DFT results

[rev-vdW-DF2] CH₂N on a tetragonal MoSi₂(110) surface terminated by both Mo and Si atoms (remark: this method missed its lab check): formation energy (against CH4(g), NH3(g) and H2(g)) = 0.44 eV
[optB88-vdW//rev-vdW-DF2] cyclo[C(CH₂CH₃)(Si)CHCHCHCH]* on Ni-terminated δ-Ni₂Si(100) (b < a < c setting) (remark: the same calculation in rev-vdW-DF2 missed its lab check): formation energy (against CH4(g), SiH4(g) and H2(g)) = 4.86 eV